First-principles data

*HCOOH → *COOH + *H on CO*-precovered Mo(321), 9.0 CO* nm⁻², periodic surface cell of 1.11 square nanometres
functional: rev-vdW-DF2
remark: this method missed its lab check on clean surfaces' barriers; the layer has a lower arrangement that the search missed; the layer rearranges into a higher form than its reference, and a lower one may exist; the search may have missed a lower arrangement of the layer; any barrier to entering the layer is left out
E_TS relative to the gas-phase reactant: -0.71 eV

CH3CH2OH* → CH3CH2O* + H* on Rh(111) at an hfac precoverage of 1.3 nm⁻², 1.57 nm² cell, hfac: hexafluoroacetylacetonate
functional: RPBE//rev-vdW-DF2
remark: any barrier to entering the layer is left out
E_TS relative to the gas-phase reactant: 1.07 eV

reaction Ru(PhEt)(chd)* → Ru(cyclo[CH2CHCHCHCHCH])(PhEt)* + H* on Ru(10-15) precovered with 11.8 H per nm², 1.69 nm² cell, PhEt: ethylbenzene, chd: 1,3-cyclohexadiene
functional: r2SCAN+rVV10//rev-vdW-DF2
remark: the same calculation in rev-vdW-DF2 missed its lab check on clean surfaces' barriers; the barrier may be too low, as DFT didn't follow the whole path; any barrier to entering the layer is left out
E_TS relative to the gas-phase reactant: -4.07 eV

reaction Ir(MeCp)(chd)* → Ir(chd)* + (MeCp)* on Ir(111) precovered with 5.6 CO per nm², 1.61 nm² cell, chd: 1,3-cyclohexadiene
functional: optB88-vdW//rev-vdW-DF2
remark: the same calculation in rev-vdW-DF2 missed its lab check on clean surfaces' barriers; any barrier to entering the layer is left out; DFT didn't follow the whole path
E_TS relative to the gas-phase reactant: -0.41 eV